[DFT-HSE06] tetragonal TiSrO3, W_Ti center, net spin 0 μB at charge +2 and 1 μB at charge +1 (remark: depends on the cell's size; may include a distortion of the host itself): mass-weighted displacement ΔQ between charge states +2 and +1 = 1.51 amu^½ Å, largest atom displacement on changing charge state, +2/+1 = 0.08 Å
[RPBE on rescaled r2SCAN geometries] NbAs in I41md, free-standing 1.13 nm thick (112) film, 10 atomic layers, unlike faces with the top one Nb-terminated, with 3.2 O atoms/nm² adsorbed in an ordered layer on the top face, 300 K, current along [1-10] (remark: not checked against measurements; functionals differ widely on its moments): Sharvin conductance per unit width = 1.69 G₀/nm, Sharvin conductance per unit area = 0.115 ×10¹⁵ S/m², (G_bal/A)/(G_bal/A)_bulk = 1.91, conductivity normalised by its bulk value at the same constant τ = 0.533, ballistic conductance normalised by that of the bare film for the same transport direction = 0.866
[HSE06 on r2SCAN geometries] amorphous In-Ga-Zn oxide (In:Ga:Zn = 10:1:1), In atom (bonded to 6 O; to 5 O without the defect; 2.68 Å from the defect) at interstitial H (charge -1; as a hydroxyl; nearest metals In at 2.7 Å, In at 2.8 Å, In at 2.8 Å, In at 3.0 Å and In at 3.0 Å) (remark: such values missed their lab check, which had only other elements; a learned potential made the glass; metals trap two of the electrons, and in HSE06 such forms are almost never as stable as charge +1; includes a lasting rearrangement of the glass): C_Q (e²qQ/h) of ¹¹⁵In = 241 MHz
[PBE0-D4//rev-vdW-DF2] solid Cr(C10H9)2 (C10H9 has SMILES Cc1ccc2cccc[c-]12), molecular crystal, space group P21/c, 4 formula units per primitive cell (remark: the same calculation in rev-vdW-DF2 missed its lab check on differences between like compounds): E_sub (no ZPE or thermal corrections) = 115.2 kJ mol⁻¹, molar enthalpy of sublimation at T = 298 K, taken as the electronic sublimation energy minus 2RT = 110.2 kJ mol⁻¹, static sublimation energy (D4 dispersion term only) = 124.1 kJ mol⁻¹
[transition-state theory on HSE06-D3(BJ)//r2SCAN+rVV10] α-cristobalite SiO2(101) slab terminated by 4.9 single Si–OH groups per nm² of surface, etch step (*CH2)2(*O)SiF + H2O(g) → (*CH2)2SiF(OH) + *OH (H2O breaking the Si-O back bond; CH2 in place of two of the site's O neighbours), 1.63 nm² cell (remark: r2SCAN+rVV10 missed its lab check on barriers): log₁₀ of the barrier-crossing rate (s⁻¹ per free site) from the gas phase at 25 °C and 1 Torr = -19.4, log₁₀ of the barrier-crossing rate (s⁻¹ per free site) from the gas phase at 250 °C and 1 Torr = -10.4, log₁₀ of the barrier-crossing rate (s⁻¹ per free site) from the gas phase at 600 °C and 1 Torr = -5.5, log10 k (k in s⁻¹, reaction from the adsorbed state, 25 °C) = -19.0, log10 k (k in s⁻¹, reaction from the adsorbed state, 250 °C) = -5.9, log10 k (k in s⁻¹, reaction from the adsorbed state, 600 °C) = 1.0
[ωB97M-V/SMD//B3LYP-D4] neutral Si–Ge bond hydrolysis in Si(OH)3–Ge(GeH3)3 (SiGe cluster model) in water, 3 further explicit waters, in pure water, associative path (remark: this method missed its lab check; ωB97M-V's barriers for Ge and SiGe are far above those from measured etch rates): overall free-energy barrier ΔG‡ (25 °C, largest climb from the reactants or any earlier minimum) = 61.0 kJ mol⁻¹, log10(k_Eyring/s⁻¹) per bond at 25 °C in pure water = 2.1
[DFT-HSE06] wurtzite GaN with Ca on 8.33% of the cation sites and Nb on 4.17% of the cation sites, stress-free, one quasi-random Ga42Ca4Nb2N48 cell, single domain (remark: not checked against measurements): piezoelectric modulus e33 = 0.96 C/m², piezoelectric modulus e31 = -0.40 C/m², piezoelectric modulus e15 = -0.27 C/m², clamped-film piezoelectric coefficient e31,f = -0.73 C/m²
[DFT-r2SCAN] wurtzite GaN in P63mc, Al on Ga's site next to a vacancy of N, net spin 0 μB at charge +3 and 1 μB at charge +2 (remark: one charge is never the lowest (negative U); the pair isn't bound at some charges; from an extrapolated curve; such barriers missed their lab check, and real ones can be far lower): classical electron capture barrier at charge +3 from the configuration coordinate diagram = 0.60 eV
[r2SCAN+rVV10] CdTe, Co_Cd center: unpaired electron number in the q = 0 state = 3, unpaired electron number in the q = -1 state = 2, m_loc(Co), q = 0, PAW-sphere projection = 2.38 μB, m_loc(Co), q = -1, PAW-sphere projection = 1.87 μB
[LAK on r2SCAN geometries] amorphous indium-gallium oxide (2:1 In:Ga), Ga atom (bonded to 4 O; 3.73 Å from the defect) at an O vacancy holding two H (charge +2; as one H on metal and a hydroxyl; the missing O was bonded to 2 In and 1 Ga; nearest metals Ga at 1.9 Å, In at 2.2 Å, In at 2.2 Å, In at 3.4 Å and In at 3.7 Å) (remark: such values missed their lab check; a learned potential made the glass): ⁷¹Ga NMR quadrupolar coupling parameter C_Q = 13.1 MHz
[r2SCAN+rVV10 on rescaled rev-vdW-DF2 geometries] Ir-substituted NiAl(100) (Al-terminated, one Al → Ir, site depth 2.9 Å) (remark: the same calculation in rev-vdW-DF2 missed its lab check on pure metals): segregation energy relative to the equivalent site 5.7 Å below the surface (negative if this site is favored) = -0.69 eV
[HISS] Si, Au_Si–O_i complex, net spin 0 μB at charge +1 and 1 μB at charge 0: mass-weighted displacement ΔQ between charge states +1 and 0 = 1.51 amu^½ Å, largest atom displacement on changing charge state, +1/0 = 0.09 Å
[PBEsol on HSE06 geometries] alpha-quartz GeO2 in P3121, Hf on Ge's site next to P on Ge's site, charge 0, spin 1/2, about C1 symmetry, nucleus: O with 2 Ge at 1.73 to 1.79 Å, 1.79 Å from the atom with the most spin, the lower in isotropic coupling's size of 2 such (remark: this charge is never the stable one): isotropic hyperfine interaction with the oxygen-17 nucleus = -43.9 MHz, ¹⁷O anisotropic HFCC A_aniso (A∥ = A_iso + 2A_aniso) = -19.3 MHz, ¹⁷O nuclear quadrupole coupling e²Qq/h = -6.39 MHz, net spin within the atom's Voronoi cell = 0.118 electrons
[CCSD(T)//ωB97X-D3(BJ)] the gas-phase dissociation ZrCl2(OiPr) → ZrCl2 + OiPr (remark: not checked against measurements): D_0 = 5.53 eV
[r2SCAN with HSE06 band edges + a polaron self-interaction correction] wurtzite BeO in P63mc, No. 186, Cd_Be center (remark: the host's gap may be too narrow): (+/0) level relative to the valence band maximum = 1.04 eV, donor ionization energy (+/0) = 8.53 eV
[HSE06-D3(BJ)//r2SCAN+rVV10] bare In0.5Ga0.5As(110), etch step *InF + HF(g) → *InF-F + H (on 1 As) (HF splitting its H-F bond; once the site has reacted with 1 HF), 1.46 nm² cell (remark: its k-points omit Γ, so the gap may be too wide; the alloy is an ordered stand-in): calculated E_gap (thin slab, incl. surface states, before reaction) = 2.01 eV, highest occupied orbital energy of the initial slab on the absolute vacuum scale = -5.80 eV, vacuum-aligned LUMO level of the starting slab = -3.79 eV